Task: estimate the rev-vdW-DF2 result for the dissociation of TiI₄* into TiI₃* and I* on the Si-terminated TiSi(210) surface (lattice parameters b < c < a).
Answer: TS Ti···I distance (bond cleavage) 3.19 Å, abs(ν_imag) at the TS, rigid slab 34 cm^-1, Bader charge on the adsorbate in the transition state (net) -0.74 e and zero-point energy correction to the forward activation energy -0.01 eV

Q: What does rev-vdW-DF2 give for the loss of one I atom from adsorbed Ti(NH)I to the N/Ti-terminated TiN(100) surface, leaving Ti(NH)* and I*?
A: The TS Ti···I distance (bond cleavage) is 4.15 Å, the abs(ν_imag) at the TS, rigid slab is 7 cm^-1, the Bader charge on the adsorbate in the transition state (net) is -0.44 e and the zero-point energy correction to the forward activation energy is -0.02 eV.

Q: What does rev-vdW-DF2 give for the surface reaction TiI₄* → TiI₃* + I* on the Al-terminated γ-TiAl(110) surface (remark: DFT didn't follow the whole path)?
A: The TS Ti···I distance (bond cleavage) is 2.75 Å, the abs(ν_imag) at the TS, rigid slab is 22 cm^-1, the Bader charge on the adsorbate in the transition state (net) is -0.92 e and the zero-point energy correction to the forward activation energy is -0.01 eV.

Task: estimate the rev-vdW-DF2 result for the Al(CH₃)₂* + TiI₄* → Al(CH₃)₂I* + TiI₃* step on the (110) surface of Al₃Ti with Al termination (remark: the saddle is only one stage's, and another may be higher; DFT didn't follow the whole path; further bonds break past the saddle).
Answer: TS Ti···I distance (bond cleavage) 3.83 Å, TS Al···I distance (bond formation) 2.93 Å, abs(ν_imag) at the TS, rigid slab 31 cm^-1, Bader charge on the adsorbate in the transition state (net) -1.39 e and zero-point energy correction to the forward activation energy 0.00 eV